Calculations on n-type conduction in KNaThF6 (P-3, trigonal) with HSE06+SOC yield a thermopower S with 1e+18 carriers/cm³ at 600 K of -676 μV/K, a thermopower S with 1e+19 carriers/cm³ at 600 K of -478 μV/K, a thermopower S with 1e+20 carriers/cm³ at 600 K of -286 μV/K and a thermopower S with 1e+21 carriers/cm³ at 600 K of -125 μV/K.

With r²SCAN, we obtain for Ag2O3 (Fdd2, orthorhombic) a hole Fröhlich polaron binding energy of 19 meV and an electron Fröhlich polaron binding energy of 10 meV.

Calculations on In2S3 (Cmc21, orthorhombic) with r2SCAN+rVV10 and r2SCAN yield a position of the strongest Raman peak of 106 cm⁻¹, an area percentage of the strongest Raman peak of 24, a scattering efficiency of the strongest Raman line of 1000 ×10⁻⁹ per cm per sr, a total Raman scattering efficiency of 4400 ×10⁻⁹ per cm per sr and an average electronic dielectric constant of 6.24. In the lab, In2S3 (β, I41/amd) shows an electronic permittivity of 6.5 (300 K, n-type).

Calculations on SrLu2O4 (Cmcm, orthorhombic) with r²SCAN yield an RMS atomic displacement (O, a axis, 298 K) of 0.074 angstrom, an rms vibrational amplitude of O in the b direction at 298 K of 0.078 angstrom and an rms displacement of O along c at 298 K of 0.078 angstrom.